First-principles data

yttrium titanium tantalum oxide (YTiTaO6) (P-3) by r2SCANh -> formation energy from the elements -3.5 eV/atom
magnesium manganese boride (MgMnB4) (Cmmm), (010)-oriented surface by r2SCAN -> electron work function 4.7 eV